First-principles data

compound & symmetry & case & functional & remark & result & expt. \\
\hline
AlB2-type HfB2 & P6/mmm & C substituting for B, 1 in 16 & DFT-PBEsol & - & electronic density of states near the Fermi level (within about 0.4 eV) 0.137 states/eV per atom & - \\
ZrN & Immm, #71 & - & DFT-r2SCAN & - & electronic density of states near the Fermi level (within about 0.4 eV) 0.326 states/eV per atom & - \\
Zr4Al2CN & P-3m1 & Hf substituting for Zr (next to 3 N), 1 in 16 & DFT-PBE & - & electronic density of states near the Fermi level (within about 0.4 eV) 0.374 states/eV per atom & - \\
C15 HfZn$_2$ & Fd-3m, #227 & Ta replacing Hf (Ta$_{\mathrm{Hf}}$), 12.5% Ta & DFT-r2SCAN & doubtful & electronic density of states near the Fermi level (within about 0.4 eV) 0.823 states/eV per atom & - \\
NiPt$_2$Pd$_3$Si$_3$ & Amm2, #38 & - & DFT-r2SCAN & - & electronic density of states near the Fermi level (within about 0.4 eV) 0.217 states/eV per atom; mixing energy relative to PtPdSi and NiPdSi in the Amm2 structure -30.41 meV atom⁻¹ & - \\
ordered PtGe$_{0.25}$Si$_{0.75}$ & Pm, #6 & Cu replacing Pt (Cu$_{\mathrm{Pt}}$) (site 3 of 4), 1 in 16 & DFT-PBEsol & - & electronic density of states near the Fermi level (within about 0.4 eV) 0.266 states/eV per atom & - \\
CoNi$_3$Al$_4$ & Im-3m, #229 & neutral interstitial B (B$_{\mathrm{i}}$), 32-atom cell & DFT-PBEsol & - & electronic density of states near the Fermi level (within about 0.4 eV) 0.491 states/eV per atom & - \\
1T-TiSe2 & P-3m1 & neutral O interstitial, 27-atom cell & DFT (LDA) & - & electronic density of states near the Fermi level (within about 0.4 eV) 0.281 states/eV per atom & - \\
ordered GaP$_{0.5}$Sb$_{0.5}$ & P3m1, #156 & Si replacing Ga (Si$_{\mathrm{Ga}}$) (next to 3 P and 1 Sb), 1 in 18 & DFT-PBEsol & - & electronic density of states near the Fermi level (within about 0.4 eV) 0.171 states/eV per atom & - \\
Ti$_5$CoIn$_2$N$_2$ & I4/mmm, #139 & - & DFT (LDA) & not the ground state & electronic density of states near the Fermi level (within about 0.4 eV) 1.022 states/eV per atom; maximum spin magnetic moment on a single atom 0.000 Bohr magnetons & - \\
Cr$_4$GaAlC$_2$ & P-6m2, #187 & - & DFT-PBE & - & electronic density of states near the Fermi level (within about 0.4 eV) 0.905 states/eV per atom & - \\
Pt$_3$PdGeSi$_3$ & Pm, #6 & neutral vacancy on the Ge sublattice (V$_{\mathrm{Ge}}$), 32-atom cell & DFT-r2SCAN & - & electronic density of states near the Fermi level (within about 0.4 eV) 0.230 states/eV per atom & - \\
Ti$_2$WMoAl$_{12}$ & I4/mmm, #139 & neutral vacancy on the Ti sublattice (V$_{\mathrm{Ti}}$), 32-atom cell & revTPSS & - & electronic density of states near the Fermi level (within about 0.4 eV) 0.384 states/eV per atom & - \\
PtTe & R-3m & under +1% of biaxial strain in the (0001) plane & DFT-PBEsol & - & electronic density of states near the Fermi level (within about 0.4 eV) 0.450 states/eV per atom & - \\
Sc4Ir7Si6 & Im-3m & Hf substituting for Sc, 1 in 8 & DFT-PBEsol & - & electronic density of states near the Fermi level (within about 0.4 eV) 0.423 states/eV per atom & - \\
fcc Pd & - & neutral single vacancy (V$_{\mathrm{Pd}}$), 27-atom cell & DFT-r2SCAN & doubtful & electronic density of states near the Fermi level (within about 0.4 eV) 1.486 states/eV per atom & - \\
TiCrFe$_2$S$_4$ & P2/m, #10 & - & DFT-PBE & - & electronic density of states near the Fermi level (within about 0.4 eV) 0.698 states/eV per atom; maximum spin magnetic moment on a single atom 2.790 Bohr magnetons; mixing energy relative to TiFeS$_2$ and CrFeS$_2$ in the P-3m1 structure -0.640 meV atom⁻¹ & - \\
ordered Ta$_{0.6}$Nb$_{0.4}$ & C2/m, #12 & - & DFT-PBEsol & - & electronic density of states near the Fermi level (within about 0.4 eV) 1.241 states/eV per atom & - \\
rock-salt AlAs & - & - & DFT-PBEsol & - & electronic density of states near the Fermi level (within about 0.4 eV) 0.363 states/eV per atom & - \\
Ti$_2$Nb$_2$CN$_3$ & I4/mmm, #139 & O replacing N (O$_{\mathrm{N}}$) (next to 2 Nb and 4 Ti), 1 in 12 & DFT (LDA) & - & electronic density of states near the Fermi level (within about 0.4 eV) 0.427 states/eV per atom & - \\
ordered Hf$_{0.5}$Zr$_{0.5}$ & P-6m2, #187 & neutral vacancy on the Hf sublattice (V$_{\mathrm{Hf}}$), 36-atom cell & DFT-PBEsol & - & electronic density of states near the Fermi level (within about 0.4 eV) 1.012 states/eV per atom & - \\
CuMnSb & I-4m2 & - & DFT-r2SCAN & - & electronic density of states near the Fermi level (within about 0.4 eV) 0.187 states/eV per atom; maximum spin magnetic moment on a single atom 4.157 Bohr magnetons & CuMnSb (cubic, F-43m): ordered moment 3.9 μB (for Mn, 4.2 K) \\
H-phase Ti$_2$AlN & - & neutral antisite Al on the Ti sublattice (Al$_{\mathrm{Ti}}$), 32-atom cell & DFT-PBEsol & - & electronic density of states near the Fermi level (within about 0.4 eV) 0.434 states/eV per atom & - \\
TaNbC2 & P4/mmm & - & DFT-r2SCAN & - & electronic density of states near the Fermi level (within about 0.4 eV) 0.327 states/eV per atom & - \\